Simulation summary

formula	space group	system	theory	remark	result	experiment
RuNiGeSi	Pm	-3% biaxial strain in the (001) plane	r²SCAN	-	density of states within about 0.2 eV of the Fermi energy 0.282 states/eV per atom	-
ReSnS2Se2	#156	-	PBE+D3(BJ)	-	density of states within about 0.2 eV of the Fermi energy 0.466 states/eV per atom	-
Al3Pt2	#164	(0001) plane strained biaxially by -0.8%	optB86b-vdW	-	density of states within about 0.2 eV of the Fermi energy 0.173 states/eV per atom; E_strain 1.847 meV per atom; average in-plane stress (tensile positive) -2.183 GPa	-
MoCoAl2	P4/mmm	-	PBE	-	density of states within about 0.2 eV of the Fermi energy 0.635 states/eV per atom; avg. Fermi velocity vF 3.821 10⁵ m/s	-
Ca3TiCAs2	P-6m2	-	r²SCAN	not the ground state	density of states within about 0.2 eV of the Fermi energy 0.506 states/eV per atom; spin polarisation near the Fermi level 13.02 %; largest on-site spin moment 0.629 μB	-
AgCsF3	#140	+2.4% (001) biaxial strain, out-of-plane dimension fixed	r²SCAN	-	density of states within about 0.2 eV of the Fermi energy 0.226 states/eV per atom; E_strain 3.588 meV per atom; average in-plane stress (tensile positive) 1.717 GPa	-
TaReSe4	P-6m2	at 0.5 GPa	optB88-vdW	-	density of states within about 0.2 eV of the Fermi energy 0.767 states/eV per atom	-
IrNiCl6	#5	-	LDA	-	density of states within about 0.2 eV of the Fermi energy 0.644 states/eV per atom; spin polarisation near the Fermi level 80.72 %; largest on-site spin moment 0.957 μB	-
Fe3Mn	#187	-	PBE	-	density of states within about 0.2 eV of the Fermi energy 1.146 states/eV per atom	-
ZnZr2NiIn	Cmmm	-	SCAN	-	density of states within about 0.2 eV of the Fermi energy 0.536 states/eV per atom	-
TaNbMo2	P2/m	-	PBE	-	density of states within about 0.2 eV of the Fermi energy 0.686 states/eV per atom; avg. Fermi velocity vF 5.874 10⁵ m/s; free-carrier plasma energy averaged over all directions 7.513 eV; directionally averaged resistivity–mean free path product 7.057 10⁻¹⁶ Ω m²	-
TiHfGe2Si2	#22	(001) plane strained biaxially by -1.2%	PBEsol	-	density of states within about 0.2 eV of the Fermi energy 0.346 states/eV per atom; E_strain 4.087 meV per atom; average in-plane stress (tensile positive) -3.702 GPa	-
Ti3ZrSi4	#25	-	PBEsol	doubtful	density of states within about 0.2 eV of the Fermi energy 0.494 states/eV per atom	-
GaAl2As2Bi	#156	-	LDA	-	density of states within about 0.2 eV of the Fermi energy 0.038 states/eV per atom; Hill shear modulus 34.66 GPa; Young's modulus (Voigt–Reuss–Hill average) 87.53 GPa; elastic constant C11 112.6 GPa; elastic constant C12 39.15 GPa; elastic constant C13 30.97 GPa	-
TaHfSe4	#12	-3% (001) biaxial strain, out-of-plane dimension fixed	PBE+D3(BJ)	-	density of states within about 0.2 eV of the Fermi energy 0.347 states/eV per atom; E_strain 15.30 meV per atom; average in-plane stress (tensile positive) -3.916 GPa	-
rutile vanadium dioxide	#136	(001) plane strained biaxially by +1.2%	WC	-	density of states within about 0.2 eV of the Fermi energy 0.516 states/eV per atom; spin polarisation near the Fermi level 95.89 %; largest on-site spin moment 1.040 μB	-
CrPbTe3	-	free-standing 2D crystal	PBE	-	density of states within about 0.2 eV of the Fermi energy 0.427 states/eV per atom; spin polarisation near the Fermi level 0.54 %; largest on-site spin moment 2.898 μB	-
CuSn3O4	#99	(100) plane strained biaxially by -0.8%	LDA	doubtful: the run may have ended in a false, metastable or unconverged electronic or spin state	density of states within about 0.2 eV of the Fermi energy 0.343 states/eV per atom; spin polarisation near the Fermi level 4.33 %; largest on-site spin moment 0.188 μB	-
LuYIn4Ga2	Pmm2	+3% biaxial strain in the (001) plane, other dimensions held	vdW-DF-C09	-	density of states within about 0.2 eV of the Fermi energy 0.411 states/eV per atom; E_strain 18.20 meV per atom; average in-plane stress (tensile positive) 3.995 GPa	-
TiYGe	#129	(001) plane strained biaxially by +1.2%	LDA	-	density of states within about 0.2 eV of the Fermi energy 1.093 states/eV per atom	-
TaSe2	P63/mmc	+1.5% biaxial strain in the (0001) plane	PBE	-	density of states within about 0.2 eV of the Fermi energy 0.826 states/eV per atom	-
TaWS2Se2	#187	-	r²SCAN	-	density of states within about 0.2 eV of the Fermi energy 0.414 states/eV per atom	-
WNbS2Se2	#156	-	GFN1-xTB (tight binding)	-	density of states within about 0.2 eV of the Fermi energy 0.770 states/eV per atom; elastic constant C11 139.0 GPa; elastic constant C12 35.18 GPa; elastic constant C13 16.24 GPa; elastic constant C33 91.23 GPa; elastic constant C44 -4.00 GPa	-
In2NP	P3m1	+0.75% shear strain between [11-20] and [0001]	PBEsol	-	density of states within about 0.2 eV of the Fermi energy 0.127 states/eV per atom; E_strain 0.096 meV per atom; shear stress 0.200 GPa	-
B2 MnV	-	applied [001]–[110] shear of +5.4%	PBE	doubtful	density of states within about 0.2 eV of the Fermi energy 0.368 states/eV per atom	-
ReWS4	-	free-standing 2D crystal	r²SCAN	doubtful: the cell may not be fully relaxed	density of states within about 0.2 eV of the Fermi energy 0.550 states/eV per atom	-
WMo2	C2/m	-1% biaxial strain in the (001) plane	RPBE	-	density of states within about 0.2 eV of the Fermi energy 0.532 states/eV per atom	-
VHgPb3P4	#215	at 8 GPa	RPBE	doubtful	density of states within about 0.2 eV of the Fermi energy 0.485 states/eV per atom	-
MgInP2C2	Pmm2	on the lattice of MgInB2C2	LDA	-	density of states within about 0.2 eV of the Fermi energy 0.410 states/eV per atom	-
TaGa	#65	-	PBE	-	density of states within about 0.2 eV of the Fermi energy 0.405 states/eV per atom; avg. Fermi velocity vF 5.507 10⁵ m/s	-
L12 ScAl3	Pm-3m	-	PBE	-	density of states within about 0.2 eV of the Fermi energy 0.340 states/eV per atom; avg. Fermi velocity vF 6.990 10⁵ m/s; free-carrier plasma energy averaged over all directions 5.703 eV; directionally averaged resistivity–mean free path product 13.30 10⁻¹⁶ Ω m²	-
NiAs-type chromium monotelluride	-	-	PBEsol	-	density of states within about 0.2 eV of the Fermi energy 0.571 states/eV per atom; avg. Fermi velocity vF 3.746 10⁵ m/s; spin polarisation near the Fermi level 41.06 %; largest on-site spin moment 3.667 μB	ordered moment = 2.45 μB (NiAs type, for Cr)